Simulation summary

tetragonal Ga3Ir4La2Ge in P-4m2, no. 115
functional: DFT (r2SCAN)
optical absorption per unit volume of a small spherical particle in water between 400 and 700 nm: 15 μm²/μm³
optical absorption per unit volume of a small spherical particle in water between 700 and 1350 nm: 4.8 μm²/μm³

La3Pd2Au4 in C2/m
functional: DFT (r2SCAN)
optical absorption per unit volume of a small spherical particle in water between 400 and 700 nm: 20 μm²/μm³
optical absorption per unit volume of a small spherical particle in water between 700 and 1350 nm: 8.0 μm²/μm³

CaPd5In2 in Immm
functional: DFT (r2SCAN)
optical absorption per unit volume of a small spherical particle in water between 400 and 700 nm: 20 μm²/μm³
optical absorption per unit volume of a small spherical particle in water between 700 and 1350 nm: 4.9 μm²/μm³

orthorhombic Co2Se in Cmcm, no. 63
functional: r²SCAN+rVV10
optical absorption per unit volume of a small spherical particle in water between 400 and 700 nm: 18 μm²/μm³
optical absorption per unit volume of a small spherical particle in water between 700 and 1350 nm: 4.7 μm²/μm³

orthorhombic AgPdZr4 in Cmmm, no. 65
functional: DFT (r2SCAN)
optical absorption per unit volume of a small spherical particle in water between 400 and 700 nm: 13 μm²/μm³
optical absorption per unit volume of a small spherical particle in water between 700 and 1350 nm: 3.9 μm²/μm³

orthorhombic Ru4Ta3Mg in Pmmm, no. 47
functional: DFT (r2SCAN)
optical absorption per unit volume of a small spherical particle in water between 400 and 700 nm: 7.5 μm²/μm³
optical absorption per unit volume of a small spherical particle in water between 700 and 1350 nm: 3.9 μm²/μm³

tetragonal AlCu5Ge in P4/mmm, no. 123
functional: DFT (r2SCAN)
optical absorption per unit volume of a small spherical particle in water between 400 and 700 nm: 26 μm²/μm³
optical absorption per unit volume of a small spherical particle in water between 700 and 1350 nm: 2.0 μm²/μm³

ZrPtSn in P63mc
functional: DFT (r2SCAN)
optical absorption per unit volume of a small spherical particle in water between 400 and 700 nm: 9.2 μm²/μm³
optical absorption per unit volume of a small spherical particle in water between 700 and 1350 nm: 2.9 μm²/μm³

ThCr2Si2-type BaRh2As2 in I4/mmm
functional: DFT (r2SCAN)
optical absorption per unit volume of a small spherical particle in water between 400 and 700 nm: 17 μm²/μm³
optical absorption per unit volume of a small spherical particle in water between 700 and 1350 nm: 9.5 μm²/μm³

tetragonal Zn2Pd5Sc in I4/mmm, no. 139
functional: DFT (r2SCAN)
optical absorption per unit volume of a small spherical particle in water between 400 and 700 nm: 12 μm²/μm³
optical absorption per unit volume of a small spherical particle in water between 700 and 1350 nm: 5.5 μm²/μm³

CaNiSb in Pnma
functional: DFT (r2SCAN)
optical absorption per unit volume of a small spherical particle in water between 400 and 700 nm: 15 μm²/μm³
optical absorption per unit volume of a small spherical particle in water between 700 and 1350 nm: 12 μm²/μm³

B2 ZnSc
functional: DFT (r2SCAN)
optical absorption per unit volume of a small spherical particle in water between 400 and 700 nm: 17 μm²/μm³
optical absorption per unit volume of a small spherical particle in water between 700 and 1350 nm: 7.0 μm²/μm³

YRhBi2 in P4/nmm
functional: r²SCAN+rVV10
optical absorption per unit volume of a small spherical particle in water between 400 and 700 nm: 20 μm²/μm³
optical absorption per unit volume of a small spherical particle in water between 700 and 1350 nm: 5.1 μm²/μm³

orthorhombic Cu4Tb3Ge4 in Immm, no. 71
functional: DFT (r2SCAN)
optical absorption per unit volume of a small spherical particle in water between 400 and 700 nm: 12 μm²/μm³
optical absorption per unit volume of a small spherical particle in water between 700 and 1350 nm: 5.0 μm²/μm³

tetragonal AlCu4S4 in I-42m, no. 121
functional: DFT (r2SCAN)
optical absorption per unit volume of a small spherical particle in water between 400 and 700 nm: 2.9 μm²/μm³
optical absorption per unit volume of a small spherical particle in water between 700 and 1350 nm: 18 μm²/μm³

rhombohedral Y3CaSr3Te8 in R-3m, no. 166
functional: r²SCAN+rVV10
optical absorption per unit volume of a small spherical particle in water between 400 and 700 nm: 2.5 μm²/μm³
optical absorption per unit volume of a small spherical particle in water between 700 and 1350 nm: 2.0 μm²/μm³